DFT results

Task: estimate the PBEsol ΔSCF on r2SCAN+rVV10 geometries result for an N atom (in C8H21N2Si; bonded to 2 C and Si, and to W of the surface) of reacted SiH2(NEt2)2 (split into C8H21N2Si (on W) and H (on W)) on clean W(110) (surface coverage 0.67 nm⁻²) (remark: its lab check passed, but had no case like this; other products may be lower).
Answer: E_B(N 1s) (E_F = 0, calibrated to one experimental line) 399.17 eV

Task: estimate the HISS result for an O vacancy with added 2 F near the interface of SiO2 on the polar faces of 4H-SiC (5.0 Å into the amorphous SiO2 from interface 1, the Si face, (0001), of 4H-SiC against SiO2) (remark: one site in one model; not checked against measurements).
Answer: energy released on binding 2 free F atoms at constant charge 0 11.80 eV, binding energy (positive if bound) relative to 2 free F atoms (Fermi level at the VBM of 4H-SiC) 11.02 eV, binding energy (positive if bound) relative to 2 free F atoms (Fermi level at mid-gap of 4H-SiC) 11.80 eV and binding energy (positive if bound) relative to 2 free F atoms (Fermi level at the CBM of 4H-SiC) 11.80 eV

Task: estimate the HSE06 on r2SCAN geometries result for an O atom (bonded to 3 Ga; 2.63 Å from the defect) at interstitial H (charge -1; as H on metal; nearest metals Zn at 1.6 Å, Ga at 1.8 Å, Ga at 2.4 Å, Ga at 2.8 Å and Ga at 2.9 Å) in amorphous InGaZnO_x (In/Ga/Zn molar ratio 1/4/1) (remark: such values missed their lab check; a learned potential made the glass; usually not the lowest form at this charge; includes a lasting rearrangement of the glass).
Answer: ¹⁷O C_Q 6.55 MHz

Task: estimate the harmonic transition-state theory on optB88-vdW//rev-vdW-DF2 result for the reaction HCOOH* → HCO* + OH* on Ru(0001) precovered with 1.3 (Cp) per nm² (supercell area of 1.59 nm²) (remark: the same calculation in rev-vdW-DF2 missed its lab check on clean surfaces' barriers; an adsorbed state may be short-lived).
Answer: log10 of the reverse rate constant in s⁻¹ at 300 °C, per site at unit coverages 5.5

Task: estimate the harmonic transition-state theory on r2SCAN+rVV10//rev-vdW-DF2 result for CoH(PF3)4_ad → CoH(PF3)3_ad + PF3_ad on I-precovered CoSi2(111) (Si-term., 4.7 I_ad/nm²) (supercell area of 1.49 nm²) (remark: the same calculation in rev-vdW-DF2 missed its lab check on clean surfaces' barriers; only an estimate, as no saddle converged; may be too fast, as any rise to the separated fragments isn't counted).
Answer: 200 °C forward rate constant, log10(k/s⁻¹) -9.2, 300 °C forward rate constant, log10(k/s⁻¹) -5.1, 400 °C forward rate constant, log10(k/s⁻¹) -2.2 and log10 of the reactive sticking probability at 300 °C, assuming no blocking by the layer -18.2

Task: estimate the DFT-r2SCAN result for an In atom (bonded to 5 O; 3.74 Å from the defect) at an O vacancy (charge 0; the missing O was bonded to 3 In and 1 Zn; nearest metals In at 1.6 Å, Zn at 1.8 Å, In at 2.0 Å, In at 2.9 Å and In at 3.7 Å) in amorphous In-Zn oxide (In:Zn = 2:1) (remark: such values missed their lab check, which had only other elements; a learned potential made the glass; includes a lasting rearrangement of the glass; the sign means little, as η is near 1).
Answer: C_Q (e²qQ/h) of ¹¹⁵In -202 MHz and asymmetry parameter of the nuclear quadrupole interaction 0.90

Q: What does rev-vdW-DF2//r2SCAN+rVV10 give for the etch step (*Ge)(*Si)GeF2 + HF(g) + H2O(g) → (*Ge)GeF3 + *SiH + H2O(g) (HF breaking the Ge-Si back bond, with H2O as the proton's relay; once the site has reacted with 1 HF) on H-covered Si0.5Ge0.5(100) surface (2×1, 1 H on each dimer atom) (reactive Ge, pre-reaction bond lengths F 1.75, F 1.77, Si 2.39, Ge 2.43 Å, 2.39 Å bond broken, 1.22 nm² supercell) (remark: not checked against measurements; one random arrangement of the alloy)?
A: The coadsorption energy E_coads of both reactant molecules (negative = bound) is -0.96 eV, the energy of the separated products relative to the separated reactants is -0.22 eV, the energy change on forming the adsorbed products from the separated reactants is -0.43 eV and the E_des of the gaseous product is 0.21 eV.

Task: estimate the DFT-r2SCAN result for an O vacancy with added NH near the interface of SiO2 on relaxed Si0.25Ge0.75(001) (0.0 Å into the amorphous SiO2 from interface 1) (remark: one site in one model; one charge is only metastable; the passivant doesn't stay bonded at the defect; its rebonding leaves an atom further out short of a bond; the same calculation in HSE06 missed its lab check).
Answer: ε(0/-1) − E_VBM, Si0.25Ge0.75 2.50 eV and ε(0/-2) − E_VBM, Si0.25Ge0.75 1.36 eV

Task: estimate the r2SCAN+rVV10 result for one NH3 molecule in amorphous GeO2 network (at rest in the lowest-energy site of one cell, centered 2.35 Å from the nearest atom of the pristine glass, shortest contact N–Ge 2.09 Å) (remark: a learned potential made the glass).
Answer: harmonic vibrational frequency of the guest's 7th highest mode with the glass atoms frozen 770 cm^-1, harmonic vibrational frequency of the guest's 8th highest mode with the glass atoms frozen 750 cm^-1, harmonic vibrational frequency of the guest's 9th highest mode with the glass atoms frozen 380 cm^-1, harmonic vibrational frequency of the guest's 10th highest mode with the glass atoms frozen 230 cm^-1, harmonic vibrational frequency of the guest's 11th highest mode with the glass atoms frozen 210 cm^-1 and harmonic vibrational frequency of the guest's 12th highest mode with the glass atoms frozen 150 cm^-1

Q: What does DFT-PBEsol give for indium cluster (n = 4) on a bare WC(0001) substrate with an tungsten-terminated surface (most stable structure located, not reacted with the substrate) (remark: the same calculation in r2SCAN+rVV10 missed its lab check; a larger cell may hold a lower, longer shape)?
A: The E_b = [n E_adatom/slab − E_cluster/slab − (n − 1) E_slab]/n is 0.43 eV, the ΔE for detaching one adatom to infinite separation on the surface is 0.62 eV, the binding energy per atom relative to free atoms (positive = bound) is 3.39 eV and the E_frag (2 + 2 atoms, fragments adsorbed) is 0.78 eV.

Task: estimate the HSE06-D3(BJ)//r2SCAN+rVV10 result for the etch step (*Ge)2(*GeH)Ge(SH) + HF(g) → (*Ge)2(*GeH)GeF + H2S(g) (HF replacing SH) on dimerized Ge(100)-(2×1) with one SH at the same end of every dimer in the row and one H at the opposite end (at the Ge whose 2.27 Å bond ruptures, initially bound to S at 2.27 Å and to Ge at 2.45, 2.46 and 2.51 Å, lateral cell area 1.28 nm²) (remark: its k-points omit Γ, so the gap may be too wide).
Answer: computed E_g of the thin slab before reaction, surface states included 1.73 eV, vacuum-referenced highest occupied eigenvalue of the slab prior to the step -5.61 eV, lowest unoccupied level of the slab relative to the vacuum level before reaction -3.87 eV, computed transition-state bandgap of the thin slab with surface states 1.66 eV, computed band gap E_g of the thin slab after reaction (surface states included, any gas-phase product removed) 1.75 eV and vacuum-referenced energy of the slab's highest occupied state after reaction and desorption of any volatile product -5.69 eV

Task: estimate the dielectric-dependent range-separated hybrid r2SCAN result for an adatom of N on free-standing monolayer GaS (remark: the same atoms are lower as another defect; such values missed their lab check).
Answer: ε(0/+1) − E_v 0.83 eV, E_c − ε(0/+1) 3.47 eV, Fermi-level position of the +1/0 charge-state transition, with the vacuum level as zero -6.51 eV, ε(-1/0) − E_v 2.77 eV, E_c − ε(-1/0) 1.52 eV and Fermi-level position of the 0/-1 charge-state transition, with the vacuum level as zero -4.57 eV

Q: What does DFT-HSE06 give for a Bi substitutional on La in hexagonal La2O3 (P-3m1, no. 164) (spin state with total moment 1 μB for defect charge +1 and 0 μB for defect charge 0) (remark: one charge is never the lowest (negative U))?
A: The configuration-coordinate difference ΔQ between the q = +1 and q = 0 equilibrium geometries is 2.24 amu^½ Å and the largest atomic displacement between the +1 and 0 charge states is 0.14 Å.

Q: What does RPBE on r2SCAN geometries give for a Rh substitutional in Ir (Fm-3m, no. 225) (remark: not checked against measurements)?
A: The solution energy of Rh relative to bulk Rh is -0.08 eV.

Task: estimate the r2SCAN ΔSCF on r2SCAN+rVV10 geometries result for a surface Si atom (bonded to 3 N, and to Cl of the adsorbate; 0.4 Å above the adsorbate-free surface's top heavy atom) beside reacted SiH2Cl2 (split into ClH2Si (on N) and Cl (on Si)) on bare β-Si3N4(10-10) (coverage 0.76 per nm²) (remark: its lab check passed, but had no case like this; other products may be lower).
Answer: Si 2p3/2 binding energy (referenced to the vacuum level of the adsorbate-free surface, calibrated to one measured line) 108.10 eV, Si 2p3/2 CLS relative to the substrate component 0.71 eV, Si 2p3/2 BE shift from the substrate line (initial-state part only) 0.60 eV and Si 2p3/2 core-level shift from the substrate line (final-state part only) 0.11 eV

Task: estimate the LC-ωPBE-D3(BJ)/SMD//B3LYP-D4 with no outer waters result for the aqueous conversion of [Hf(HPO4)2(OH)(H2O)2]⁻ (pentagonal bipyramidal, singlet, ligand bound by 4 phosphoryl O, protonated at phosphoryl O ×2) to [Hf(HPO4)(H2PO4)(OH)2(H2O)3]⁻ (pentagonal bipyramidal, singlet, ligand bound by 2 phosphoryl O, protonated at phosphoryl O ×3) (balanced by liquid water; ligand, in any protonation state: phosphate) (remark: not checked against measurements).
Answer: standard Gibbs free energy change at 25 °C 22.1 kJ/mol